First-principles data

We ran SOGGA on L21 AlCo2Mn and found that its DOS within ~0.4 eV of EF is 0.715 states/eV per atom, its DOS spin polarization near EF is 68.29 % and its maximum site-projected spin moment is 2.596 Bohr magnetons.
When N substituting for O (3-fold site) in MgRh2BiO6 (R3) (1 in 24) is calculated with r2SCAN+rVV10, the DOS within ~0.4 eV of EF is 0.249 states/eV per atom.
We ran MS1 on InMg2Rh3 (#123) and found that its DOS within ~0.4 eV of EF is 0.409 states/eV per atom.
We ran TASK on neutral selenium on the platinum site (site 2 of 2) in Pt4SnSe10 (#164) (45-site supercell) and found that its DOS within ~0.4 eV of EF is 0.110 states/eV per atom.
When Al6CrHf (#123) is calculated with DFT-r2SCAN, the DOS within ~0.4 eV of EF is 0.314 states/eV per atom, the DOS spin polarization near EF is -23.00 % and the maximum site-projected spin moment is 2.904 Bohr magnetons.
When In3YTe4 (#166) is calculated with MGGAC, the DOS within ~0.4 eV of EF is 0.241 states/eV per atom.
When neutral silicon on the titanium site in ordered Hf0.5Ti0.5Si2 (#51) (48-site supercell) is calculated with r2SCAN+D3(BJ)-ATM, the DOS within ~0.4 eV of EF is 0.244 states/eV per atom.
When a neutral vacant zinc site (site 1 of 4) in ordered Sr0.25Ca0.75Zn2 (#156) (36-site supercell) is calculated with vdW-DF3-opt1, the DOS within ~0.4 eV of EF is 0.518 states/eV per atom.
When silicon on the tin site (site 1 of 2) in Sn2In3AuNi6 (#25) (1 out of 4) is calculated with r2SCAN+SOC, the DOS within ~0.4 eV of EF is 0.597 states/eV per atom.
When a neutral Sc-on-Co antisite in Sc3CoZn2 (P4/mmm) (24-atom cell) is calculated with DFT-r2SCAN, the DOS within ~0.4 eV of EF is 0.726 states/eV per atom, the DOS spin polarization near EF is -2.44 % and the maximum site-projected spin moment is 1.391 Bohr magnetons.
We ran r2SCAN+SOC on arsenic on the phosphorus site (next to 4 Nb, 4 P and 1 Ta) in ordered Ta0.5Nb0.5SiP (#99) (1 out of 16) and found that its DOS within ~0.4 eV of EF is 0.220 states/eV per atom.
We ran N12 on cobalt on the iridium site in IrMnHf2 (#123) (1 out of 8) and found that its DOS within ~0.4 eV of EF is 0.498 states/eV per atom, its DOS spin polarization near EF is 2.74 %, its total magnetization of the cell is 0.634 Bohr magnetons and its maximum site-projected spin moment is 0.739 Bohr magnetons.
We ran DFT-r2SCAN on neutral nitrogen at an interstitial site in AgEuP (#194) (24-site supercell) (remark: doubtful) and found that its DOS within ~0.4 eV of EF is 1.838 states/eV per atom.
We ran DFT-PBEsol on lithium on the copper site in CuRh5Sc2B2 (#127) (1 out of 4) and found that its DOS within ~0.4 eV of EF is 0.462 states/eV per atom.
When a neutral P-on-Cu antisite in Sr2CoCuP2 (P-6m2) (24-atom cell) is calculated with DFT-HSE06 (remark: doubtful: the run may have ended in a false, metastable or unconverged electronic or spin state), the DOS within ~0.4 eV of EF is 0.187 states/eV per atom, the DOS spin polarization near EF is -1.02 %, the total magnetization of the cell is 7.639 Bohr magnetons and the maximum site-projected spin moment is 2.001 Bohr magnetons.
When a neutral vacant lanthanum site (next to 16 Al) in Al7AgLa2 (#99) (40-site supercell) is calculated with DFT-r2SCAN, the DOS within ~0.4 eV of EF is 0.306 states/eV per atom.
We ran HSE12s on Ag5Pd3 (#65) and found that its DOS within ~0.4 eV of EF is 0.225 states/eV per atom.
When AlTi8 (#139) is calculated with WC, the DOS within ~0.4 eV of EF is 1.371 states/eV per atom.
When germanium on the arsenic site (3-fold site) in NiMoAs (#189) (1 out of 9) is calculated with DFT-r2SCAN, the DOS within ~0.4 eV of EF is 0.665 states/eV per atom.
We ran DFT-PBEsol on molybdenum on the chromium site in ZnPd9Cr2 (#123) (1 out of 8) (remark: not the ground state) and found that its DOS within ~0.4 eV of EF is 1.085 states/eV per atom, its DOS spin polarization near EF is 38.24 % and its maximum site-projected spin moment is 2.827 Bohr magnetons.
We ran DFT-r2SCAN on PtTaSi (#62) and found that its DOS within ~0.4 eV of EF is 0.480 states/eV per atom.
When Ga2Cu7Ca3 (#12) is calculated with SOGGA, the DOS within ~0.4 eV of EF is 0.463 states/eV per atom.
When PtIrNb2Ca (#42) is calculated with DFT-r2SCAN, the DOS within ~0.4 eV of EF is 0.630 states/eV per atom, the Voigt–Reuss–Hill shear modulus is 52.67 GPa, the polycrystalline Young's modulus (Hill) is 140.8 GPa, the Poisson's ratio νH in the Hill approximation is 0.337, the aggregate compressional wave velocity VP is 4.694 km/s and the isotropic aggregate VS is 2.329 km/s.
We ran HSE03 on Hf substituting for Y in YNiIn (P31m) (1 in 9) and found that its DOS within ~0.4 eV of EF is 0.548 states/eV per atom.